{"formula": "TiNbCu6 intermetallic", "sg": "P4/mmm, No. 123", "xc": "r²SCAN+rVV10", "heat of formation [eV atom⁻¹]": 0.00}